First-principles data

Q: What does DFT (PBEsol) give for cuprite (Cu2O) (+1.2% biaxial strain in the (001) plane) (remark: doubtful)?
A: The out-of-plane strain ε_⊥ for the (001) orientation is -2.195 %.

Task: estimate the DFT (PBEsol) result for tetragonal ordered In0.5Ga0.375Al0.125N (space group P-4) (+1% biaxial strain in the (001) plane).
Answer: out-of-plane strain ε_⊥ for the (001) orientation -1.270 %

Q: What does DFT (PBE) give for tetragonal LaFe2P2 (space group I4/mmm) (+1.6% biaxial strain in the (001) plane)?
A: The out-of-plane strain ε_⊥ for the (001) orientation is -2.260 %.

Q: What does DFT (PBEsol) give for anatase-type ZrO2 (+1.5% biaxial strain in the (001) plane)?
A: The out-of-plane strain ε_⊥ for the (001) orientation is -1.865 %.

Q: What does DFT (PBEsol) give for tetragonal WSiC2 (space group I-42d) (+1% biaxial strain in the (001) plane)?
A: The out-of-plane strain ε_⊥ for the (001) orientation is -1.276 %.

Task: estimate the DFT (PBEsol) result for TiMoIr3Co3 (space group P-4m2) (+2% biaxial strain in the (001) plane).
Answer: out-of-plane strain ε_⊥ for the (001) orientation -1.810 %

Task: estimate the DFT (PBEsol) result for tetragonal ordered LaScSn0.5Si0.5 (space group I4mm) (+1% biaxial strain in the (001) plane).
Answer: out-of-plane strain ε_⊥ for the (001) orientation -0.660 %

Task: estimate the DFT (PBEsol) result for anatase TiO2 (space group I4_1/amd) (-0.75% biaxial strain in the (001) plane).
Answer: out-of-plane strain ε_⊥ for the (001) orientation 1.204 %

Task: estimate the DFT (PBE) result for Ba2TiSnO6 (space group P4mm) (+0.5% biaxial strain in the (001) plane).
Answer: out-of-plane strain ε_⊥ for the (001) orientation -0.444 %

Q: What does DFT (r2SCAN) give for RuCuAl4 (space group P4/mmm) (+1% biaxial strain in the (001) plane)?
A: The out-of-plane strain ε_⊥ for the (001) orientation is -0.466 %.

Task: estimate the DFT (PBEsol) result for monoclinic GaAlO3 (-0.75% biaxial strain in the (001) plane) (remark: doubtful).
Answer: out-of-plane strain ε_⊥ for the (001) orientation 0.464 %

Task: estimate the DFT (PBE) result for tetragonal NaSr2LaTi4O12 (space group P-42m) (-0.8% biaxial strain in the (001) plane).
Answer: out-of-plane strain ε_⊥ for the (001) orientation 0.577 %

Q: What does DFT (PBEsol) give for monoclinic Fe3Li3Se4 (space group Cm) (-4.5% biaxial strain in the (001) plane)?
A: The out-of-plane strain ε_⊥ for the (001) orientation is 6.779 %.

Task: estimate the DFT (r2SCAN) result for chalcopyrite CuGaSe2 (space group I-42d) (-1.2% biaxial strain in the (001) plane).
Answer: out-of-plane strain ε_⊥ for the (001) orientation 1.389 %

Task: estimate the DFT (PBEsol) result for Fe3Ni2 (space group P4/mmm) (-1% biaxial strain in the (001) plane).
Answer: out-of-plane strain ε_⊥ for the (001) orientation 0.882 %

Task: estimate the DFT (PBE) result for tetragonal RbCuTe (space group P4/nmm) (+1% biaxial strain in the (001) plane).
Answer: out-of-plane strain ε_⊥ for the (001) orientation -1.022 %

Q: What does DFT (PBE) give for tetragonal Au2CuIn (space group P4/mmm) (+2% biaxial strain in the (001) plane)?
A: The out-of-plane strain ε_⊥ for the (001) orientation is -3.046 %.

Q: What does DFT (PBEsol) give for tetragonal BaZn2Sn2 (space group P4/nmm) (-1% biaxial strain in the (001) plane)?
A: The out-of-plane strain ε_⊥ for the (001) orientation is 1.419 %.

Q: What does DFT (PBEsol) give for cristobalite-type BAsO4 (-1.5% biaxial strain in the (001) plane)?
A: The out-of-plane strain ε_⊥ for the (001) orientation is 1.275 %.

Q: What does DFT (PBEsol) give for Sr2ZrRuO6 (space group I4/m) (-2% biaxial strain in the (001) plane)?
A: The out-of-plane strain ε_⊥ for the (001) orientation is 1.248 %.

Task: estimate the DFT (PBEsol) result for CuAu-ordered Al0.5Ga0.5N (+1% biaxial strain in the (001) plane).
Answer: out-of-plane strain ε_⊥ for the (001) orientation -1.134 %

Task: estimate the DFT (PBE) result for tetragonal Mo5Si3 (space group I4/mcm) (+0.5% biaxial strain in the (001) plane).
Answer: out-of-plane strain ε_⊥ for the (001) orientation -0.354 %

Task: estimate the DFT (PBEsol) result for tetragonal TiMoAl6 (space group P4/mmm) (-3.6% biaxial strain in the (001) plane).
Answer: out-of-plane strain ε_⊥ for the (001) orientation 1.524 %

Q: What does DFT-LDA give for HfZrSi2O8 (space group I-4m2) (+1.5% biaxial strain in the (001) plane)?
A: The out-of-plane strain ε_⊥ for the (001) orientation is -0.887 %.